Formula  Space group  Case  Theory  Remark  Result
Zr4PdPtSi4  C2/m, No. 12  -  r2SCAN meta-GGA  -  average DOS within approximately ±0.4 eV of the Fermi level 0.532 states/eV per atom; highest Γ-point phonon frequency of the simulation cell 443.5 cm⁻¹; E_mix (ref. Zr2PtSi2 and Zr2PdSi2, both Immm) -1.298 meV atom⁻¹
WGe2  I4/mmm, No. 139  -  r²SCAN+SOC  -  average DOS within approximately ±0.4 eV of the Fermi level 0.227 states/eV per atom
TaNbPt10  C2/m  -  GGA-PBEsol  -  average DOS within approximately ±0.4 eV of the Fermi level 0.749 states/eV per atom; highest Γ-point phonon frequency of the simulation cell 194.3 cm⁻¹; E_mix (ref. NbPt5 and TaPt5, both Cmmm) 0.022 meV atom⁻¹
Mo3Ni  Pm-3n, No. 223  -  r2SCAN meta-GGA  -  average DOS within approximately ±0.4 eV of the Fermi level 1.055 states/eV per atom; modulus of rigidity (Hill average) 114.1 GPa; polycrystalline Young's modulus (Hill) 299.4 GPa; second-order elastic constant C11 501.1 GPa; second-order elastic constant C12 146.5 GPa; second-order elastic constant C44 84.35 GPa
TaVAl  Imma, No. 74  -  GGA-PBEsol  -  average DOS within approximately ±0.4 eV of the Fermi level 0.836 states/eV per atom; highest Γ-point phonon frequency of the simulation cell 530.8 cm⁻¹
pyrite-type SiAs2  -  -  MGGAC  -  average DOS within approximately ±0.4 eV of the Fermi level 0.095 states/eV per atom
Y6PdPtAg4  I4/mmm, No. 139  -  WC  -  average DOS within approximately ±0.4 eV of the Fermi level 0.750 states/eV per atom
BaPdSn3  Fmm2  -  optB88-vdW  -  average DOS within approximately ±0.4 eV of the Fermi level 0.401 states/eV per atom
L12-ordered Pt3Cu  -  -  optPBE-vdW  doubtful  average DOS within approximately ±0.4 eV of the Fermi level 0.894 states/eV per atom
Sr2Ir2AlSi  P4mm  -  HSE06 hybrid DFT  -  average DOS within approximately ±0.4 eV of the Fermi level 0.411 states/eV per atom
MgGa2Se4  Cmcm, No. 63  -  GGA-PBEsol  -  average DOS within approximately ±0.4 eV of the Fermi level 0.304 states/eV per atom; modulus of rigidity (Hill average) 20.98 GPa; polycrystalline Young's modulus (Hill) 57.18 GPa; Voigt-Reuss-Hill Poisson ratio ν_VRH 0.363; longitudinal acoustic velocity (polycrystalline average) 4.180 km s⁻¹; transverse elastic wave velocity in the polycrystal 1.940 km s⁻¹
CrFe2ScN  P4/mmm, No. 123  -  r²SCAN+SOC  -  average DOS within approximately ±0.4 eV of the Fermi level 0.498 states/eV per atom; max. atomic spin moment ms 1.903 Bohr magnetons; largest single-atom μ_orb (magnitude) 0.029 Bohr magnetons
LaFeMoC2  I-4m2, No. 119  -  TM  -  average DOS within approximately ±0.4 eV of the Fermi level 0.643 states/eV per atom; E_mix (ref. LaFe2C2 and LaMo2C2, both I4/mmm) 30.80 meV atom⁻¹
ScRhFeCd  I-4m2, No. 119  -  HSE06 hybrid DFT  doubtful: it relaxed to a cell whose proportions differ from the given one's by over 8%  average DOS within approximately ±0.4 eV of the Fermi level 0.388 states/eV per atom; spin polarisation of the electronic states near the Fermi level -12.48 %; max. atomic spin moment ms 3.151 Bohr magnetons
MgSc2In  C2/m  -  HSE06 hybrid DFT  -  average DOS within approximately ±0.4 eV of the Fermi level 0.578 states/eV per atom
Hf2V3NbN6  P-6m2  on the lattice of Hf2Ta3NbN6  r²SCAN+rVV10  -  average DOS within approximately ±0.4 eV of the Fermi level 0.441 states/eV per atom